Simulation summary

formula, space group, system, functional, remark, result
HfNbZn6, P4/mmm, -, optB86b-vdW, -, volume 16 Å³ per atom
ScMnCuPt, F-43m, -, WC, -, density of states within about 0.2 eV of the Fermi level 0.640 states/eV per atom; mean Fermi velocity 5.024 10⁵ m/s; spin polarisation near the Fermi level -12.35 %; largest spin moment on one atom 3.852 μB
CaPdTe, F-43m, -, LAK, -, electron effective mass 0.07 electron masses
Ti6Si2P, P-62m, -, MS-PBEl, -, density of states within about 0.2 eV of the Fermi level 0.378 states/eV per atom
MgCu4Sn-type MgLaNi4, -, -, DFT (r2SCAN), -, formation energy -0.2 eV per atom
BaSrSbF, P4/nmm, lattice fixed to that of BaSrBiF, DFT-PBEsol, doubtful, mean electronic relative permittivity 6.899; long-wavelength refractive index (mean over directions) 2.627
Li4Be4AsP3, Imm2, -, HSE12, -, electron effective mass 0.31 electron masses
SnGeP2, I-42d, -, DFT (LDA), -, density of states within about 0.2 eV of the Fermi level 0.256 states/eV per atom
MgCdHg4Te6, P3m1, +0.5% biaxial strain in the (0001) plane, DFT (LDA), -, calculated band gap 0.0 eV
KLi2SbS4, I-42m, -, PET-OMat-S (machine-learned potential), -, shear modulus (Hill average) 12.01 GPa; Young's modulus (Hill average) 30.86 GPa; elastic constant C11 48.64 GPa; elastic constant C12 22.26 GPa; elastic constant C13 17.50 GPa; elastic constant C33 22.79 GPa
Pb4SiGe3, P3m1, -2.25% biaxial strain in the (10-10) plane, DFT-PBEsol, -, lowest optical phonon at the zone centre (negative if imaginary) 17.78 cm⁻¹
AgZnAsO4, I-4, -, hybrid DFT (HSE06), -, calculated band gap 2.8 eV